Computed values

pyrochlore Yb2Sn2O7, absolute temperature 600 K; r2SCAN; κ_lat: 2.5 W/m-K; isotopically pure κph: 2.5 W/m-K; lattice thermal conductivity including grain-boundary scattering (100 nm grains): 1.9 W/m-K; lattice thermal diffusivity: 0.80 mm²/s; heat capacity at constant volume (Cv): 3.09 MJ/(m³ K); mode-heat-capacity-weighted average anharmonic linewidth as a percentage of frequency: 6.9
Ba3Fe2Ge4O14 in #5; r2SCAN+U and HSE06; elastic constant C11: 145 GPa; elastic constant C12: 66.6 GPa; elastic constant C13: 67.8 GPa; elastic constant C22: 110 GPa; elastic constant C23: 76.9 GPa; elastic constant C33: 160 GPa
Sr(SCN)2 in #15; r2SCAN; band center of the strongest IR absorption: 2099 cm^-1; IR intensity of the most intense mode: 1422 km/mol; IR intensity summed over all modes: 2957 km/mol; largest ωLO among the polar modes: 2133 cm^-1
LiSrCoF6 in #14; r2SCAN+U and HSE06; largest ωLO among the polar modes: 612 cm^-1